First-principles data

Crystal & Space group & System & Functional & Remark & Result \\
\hline
Zn3Cd2MgSe6 & P3m1, #156 & neutral Cd vacancy (site 2 of 2), 36-atom simulation cell, with respect to the elemental phases & rMS-RPBEl & doubtful: it includes the strain energy of another functional's geometry & formation energy E_f 3.00 eV \\
Ti2GeO6(001) surface & P42/mnm, #136 & film thickness 8.8 Å & HSE & - & calculated minimum direct band gap 3.222 eV \\
ZnVSrF6 & P312, #149 & - & HSE & - & calculated largest energy gap near the Fermi level 2.850 eV; calculated energy of the lowest unoccupied state relative to the highest occupied state 2.850 eV; maximum spin magnetic moment on a single atom 2.445 μ_B \\
TiPdNiAu & I-4m2 & (100) surface, 9.6 Å film & r²SCAN & - & workfunction 4.49 eV \\